Compound & Space group & Method & Computed absorption edge offset above Eg [eV] & Threshold energy for direct absorption of 10 per micrometer [eV] & α_dir(589 nm) [per μm] & Limiting efficiency of a 0.5-micrometre-thick solar cell based on the direct absorption spectrum [%] \\
\hline
Bi3Mn2O7 & P21 & r2SCAN+U shifted to the HSE06 gap & 0.31 & 2.88 & 0.00 & 7.2 \\
La₃YTe₆ & No. 14 & r2SCAN+rVV10 shifted to the HSE06 gap & 0.45 & 2.43 & 0.75 & 15.6 \\
RbInPo₂ & No. 140 & r2SCAN shifted to the HSE06 gap + SOC & 0.55 & 1.75 & 29 & 15.8 \\
C12H9MnO3S & P21/m & r2SCAN+rVV10 shifted to the HSE06 gap & 0.29 & 3.01 & 0.00 & 3.5 \\
FeSbO₂F₂ & No. 15 & r2SCAN+U shifted to the HSE06 gap & 0.05 & 2.66 & 0.00 & 14.5 \\
Tl3In2Br5 & C2/m & r2SCAN+rVV10 shifted to the HSE06 gap & 0.04 & 3.10 & 0.00 & 18.8 \\
Tl₃ScU₂Se₆ & No. 12 & r2SCAN+rVV10 shifted to the HSE06 gap & 0.04 & 1.44 & 19 & 32.3 \\
C₈H₁₀N₄OS₂ & No. 4 & r2SCAN+rVV10 shifted to the HSE06 gap & 0.52 & 4.21 & 0.00 & 6.1 \\
ordered LiHf₀.₅Ti₀.₅RhSn & No. 115 & r2SCAN shifted to the HSE06 gap & 0.30 & 2.04 & 17 & 20.5 \\
Ag₄Hg₃Sn₂Se₉ & No. 1 & r2SCAN+rVV10 shifted to the HSE06 gap & 0.08 & 2.07 & 11 & 29.2 \\
ordered SbTe₀.₅S₂.₅ & No. 63 & r2SCAN+rVV10 shifted to the HSE06 gap & 0.25 & 1.02 & 26 & 19.1 \\
Ti₂VO₂(PO₄)₂ & No. 14 & r2SCAN+U shifted to the HSE06 gap & 0.07 & 2.03 & 12 & 24.1 \\